crystal & symmetry & method & calculated E_g [eV] \\
\hline
C7H6S5 & P-1, No. 2 & r2SCAN+rVV10 & 1.50 \\
TlMnGaF6 & P312 & hybrid DFT (HSE06) & 5.04 \\
Na2BeB2O5 & C2/c, No. 15 & hybrid DFT (HSE06) & 6.76 \\
Cu2PuBr6 & P21/c & hybrid DFT (HSE06) & 1.30 \\
yttrium iridium phosphide Y5Ir19P12 & P-62m, No. 189 & DFT (r2SCAN) & 0.00 \\
Cu2CdI3Br & Cm, No. 8 & r2SCAN+rVV10 & 1.42 \\
rubidium magnesium plutonium bromide RbMgPuBr6 & P-31c, No. 163 & hybrid DFT (HSE06) & 3.41 \\
scandium hafnium silicide ScHfSi4 & Amm2, No. 38 & DFT (r2SCAN) & 0.00 \\
Ca4Pd intermetallic & I41/amd, No. 141 & DFT (r2SCAN) & 0.00 \\
francium neptunium fluoride Fr4NpF10 & I4/m, No. 87 & hybrid DFT (HSE06) & 1.75 \\
manganese vanadium oxide MnVO4 & Cm, No. 8 & r2SCAN+U & 0.96 \\
lanthanum tin phosphide La8Sn5P & I-4, No. 82 & DFT (r2SCAN) & 0.00 \\
RbCeBr3 & Pnma & r2SCAN+U & 0.52 \\
CeMn2Si2 & I4/mmm & DFT (r2SCAN) & 0.00 \\
Sr2Mn(CO3)F5 & P21/c, No. 14 & hybrid DFT (HSE06) & 3.36 \\
Sr2SnS4 & Ama2 & hybrid DFT (HSE06) & 3.61 \\